DFT results

crystal & case & functional & remark & result \\
\hline
Ge & Ga-vacancy complex, at the measured lattice, charge -3, atom: Ge with 1 Ga at 2.42 Å and 3 Ge at 2.44 to 2.47 Å, 2.4 Å from the defect & r2SCAN ΔSCF & such values missed their lab check; one k-point can split like atoms by about 0.3 eV & Ge 2p binding energy shift with respect to the pristine bulk -0.73 eV; initial-state contribution to the Ge 2p core-level shift relative to the perfect crystal -0.69 eV; final-state contribution to the Ge 2p core-level shift relative to the perfect crystal -0.04 eV \\
baddeleyite-type HfO$_{2}$ & Sc dopant on a Hf site neighboring the Cu interstitial, spin magnetic moments of 0 and 1 μB in charge states 0 and -1, respectively, metastable in charge state 0 & DD-r2SCAN & one charge is never the lowest (negative U); the host also self-traps holes; such values missed their lab check & luminescence band width at 0 K for capture of a hole by the defect with charge -1 0.55 eV \\